DFT results

| compound | case | method | remark | result |
|---|---|---|---|---|
| MgSiO3 in the amorphous state | one Kr atom, at one cell's bottleneck, in a ring of 4 Mg, 3 Si and 7 O atoms, centred 1.56 Å from the nearest atom of the undisturbed glass, closest contact Kr to O 2.58 Å | r²SCAN on r²SCAN+rVV10 geometries | not checked against measurements; a learned potential made the glass; bonds of the glass change; a lower path may be missing | permeation activation energy EP (maximum along the most favorable pathway through the glass, measured from the free gas) 4.27 eV; overall diffusion barrier along the optimal minimum-energy path (MEP) through the glass, referenced to the lowest-energy site 3.19 eV |
| adsorbed RuO4 on hydroxylated bixbyite-type In2O3(111), 3.4 bridging OH/nm² | molecularly adsorbed at 0.56 per nm² | HSE06-D3//r²SCAN+rVV10 | not checked against measurements | adsorption energy E_ads (negative = exothermic) -0.94 eV |